| Crystal | Space group | Functional | ωp [eV] | RMS Fermi velocity [×10⁵ m/s] | ρλ [×10⁻¹⁶ Ω m²] | ωp,min [eV] | ωp,max [eV] | Best-axis ρλ [×10⁻¹⁶ Ω m²] |
|---|---|---|---|---|---|---|---|---|
| CuTi2Se4 | C2/m | r²SCAN | 2.10 | 2.48 | 29.9 | 0.71 | 2.70 | 18.7 |
| Nb6Ni7 mu phase | - | r²SCAN | 2.06 | 1.71 | 21.8 | 1.94 | 2.12 | 21.0 |
| Ti2Mo3Si3 (titanium molybdenum silicide) | Ibam, orthorhombic | r²SCAN | 2.31 | 2.29 | 23.3 | 2.13 | 2.47 | 19.5 |
| Mg3Au3Al2 | P63/mcm | r²SCAN | 5.08 | 7.54 | 15.3 | 4.94 | 5.37 | 13.6 |